Computed values

clean molybdenum (110) surface, reaction MoOCl4 → MoOCl3* + Cl* at a full inhibitor layer of acetic acid (bound by AcOH → C2H3O* + O* + ½ H2; 3.9 per nm²), less one molecule per cell,, at a gas pressure of 10 Pa, in a 1.54 nm² simulation cell; transition-state theory on rev-vdW-DF2//r2SCAN+rVV10 (remark: not checked against measurements; from a constrained structure, not a true saddle; with estimated vibrations); log10 of the rate constant of the reaction from the adsorbed state in s⁻¹ (400 °C): 12.2
gas-phase reaction RuCl3 + H2 → RuHCl2 + HCl; transition-state theory on PBE0-D3(BJ) (remark: not checked against measurements; oxidative addition wasn't searched); log10 of the rate per molecule in s⁻¹ under 100 Pa of the co-reactant (200 °C): -0.9; log10 of the rate per molecule in s⁻¹ under 100 Pa of the co-reactant (300 °C): 0.0; log10 of the rate per molecule in s⁻¹ under 100 Pa of the co-reactant (400 °C): 0.6
gas-phase dissociative electron attachment e⁻ + Mo(EtCp)(CO)2(NO) → Mo(CO)2(NO) + EtCp⁻; r2SCAN-D4//ωB97X-D3(BJ) (remark: not checked against measurements; the double hybrid and the other functionals disagree); thermochemical threshold energy at 0 K: 3.22 eV
reaction 1/2 Co2(CO)8(g) + 4 SiH2I2(g) → CoSi2(s) + 2 SiI4(g) + 4 CO(g) + 4 H2(g); ωB97M-V with measured sublimation enthalpies and rev-vdW-DF2's formation energy of the solid (remark: this method missed its lab check); reaction enthalpy at 298 K: -1.25 eV
clean m-HfO₂(001), surface Hf atom (bonded to 5 O, and to Cl of the adsorbate; 0.8 Å below the adsorbate-free surface's top heavy atom; Hf-O 1.98 to 2.53 Å, Hf-adsorbate Cl 2.57 Å) beside reacted BCl3 (split into BCl2 (on Hf and O) and Cl (on Hf)), at a coverage of 0.95/nm²; r2SCAN ΔSCF on r2SCAN+rVV10 geometries (remark: its lab check passed, but had no case like this; the surface is metastable, as it has a lower form; other products may be lower; less sure for a transition metal in a compound); core-level Hf 4f7/2 binding-energy shift (relative to the substrate's own line): -0.12 eV; initial-state part of the Hf 4f7/2 shift (relative to the substrate's own line): -0.28 eV; final-state (screening) part of the Hf 4f7/2 shift (relative to the substrate's own line): 0.16 eV
Ge-O bond breaking by HCl(aq) in GeO₂ modeled as a GeF₃-OGe(OH)₃ cluster, 3 more waters included explicitly, 1 mol dm⁻³ etchant with its components already associated, proceeds associatively; r2SCAN-D4/SMD//B3LYP-D4 (remark: this method missed its lab check; the change with temperature is unreliable); log10 of the Eyring rate per bond in s⁻¹ (80 °C, 1 mol/L of preassociated etchant): 9.5
Os₂Al₃ (I4/mmm, #139), Os self-interstitial, most stable open-site configuration found, dumbbells excluded; DFT-r2SCAN; relaxation volume (125-site supercell): 29.1 Å³; Bader charge of the interstitial Os atom: -1.50 e
amorphous In-Ga-Zn-O (In:Ga:Zn = 2:3:1), O atom (bonded to 3 Ga; 3.73 Å from the defect) at an O vacancy holding one H (charge +1; as H on metal; the missing O was bonded to 1 In and 2 Ga; nearest metals Ga at 2.0 Å, In at 2.0 Å, Ga at 2.4 Å, Ga at 3.5 Å and Zn at 3.5 Å); HSE06 on r2SCAN geometries (remark: such values missed their lab check; a learned potential made the glass); quadrupole coupling C_Q of ¹⁷O: 5.05 MHz
a-InGaZnO₄ at a low density of 5.24 g/cm³, In atom (bonded to 5 O at 2.04 to 2.34 Å), pristine, quenched model 8; HSE06 on r2SCAN geometries (remark: such values missed their lab check, which had only other elements; a learned potential made the glass); quadrupole coupling C_Q of ¹¹⁵In: -346 MHz
Ti-doped m-ZrO₂ (P21/c), 6.25 cat% Ti, coherent with the (111) plane of the polar phase at +1% biaxial strain, in its own most stable orientation, one SQS supercell (Zr₃₀Ti₂O₆₄); r2SCAN+rVV10; density: 6.031 g/cm³; effective polar phonon frequency: 333 cm-1
gas-phase dissociative ionization e⁻ + IrCp(N2) → Ir(N2) + Cp⁺ + 2 e⁻; B2GP-PLYP-D3(BJ)//ωB97X-D3(BJ) (remark: not checked against measurements); thermochemical threshold energy at 0 K: 11.81 eV
SiH3(NiPr2) adsorbed on bare α-quartz SiO2(0001), closed by siloxane bridges, coverage 0.70 per nm², intact; HSE06-D3//r2SCAN+rVV10 (remark: not checked against measurements); adsorption energy (negative if bound): -0.54 eV
TiCl₄ on clean AlN(10-10), coverage 1.08 × 10¹⁴ cm⁻², molecular state; RPA+rSE@PBEsol//r2SCAN+rVV10 (remark: not checked against measurements; partly dissociated, with a bond stretched by over 18%); adsorption energy (negative if bound): -4.80 eV
H–P bond cleavage in adsorbed PH, leaving H* and P*, on tetragonal MoSi₂(112) with Si termination; optB88-vdW//rev-vdW-DF2 (remark: not checked against measurements; the surface itself rearranges); reaction energy (each species adsorbed separately): -0.79 eV
Ga-N bond breaking by H2O, with assistance from NH₃, in the water-solvated Ga(OH)₂(H₂O)-NHGa(OH)₂(H₂O) cluster model of GaN, 3 more waters included explicitly, 1 mol dm⁻³ etchant, proceeds by hydrolysis; ωB97M-V/C-PCM//B3LYP-D4 (remark: this method missed its lab check; the metal has fewer neighbors than in many solids, so may react far more easily than its film; the metal may hold too few waters; ωB97M-V's barriers on metals are below measured ones; forms with a further bridge, which can be much lower, were left out); Gibbs energy barrier at 25 °C (largest rise from the reactants or any minimum reached first): 54.1 kJ/mol; log10 of the Eyring rate per bond in s⁻¹ (25 °C, 1 mol/L of etchant): 3.3
Mn diffusion along the Σ3(111)[1-10] symmetric tilt GB in fcc Cu; DFT-r2SCAN (remark: this method missed its lab check); migration barrier of the pair of substitutional Mn and a vacancy on Cu sites (along [1-10]): 0.73 eV; migration barrier of the pair of substitutional Mn and a vacancy on Cu sites (along [11-2]): 0.73 eV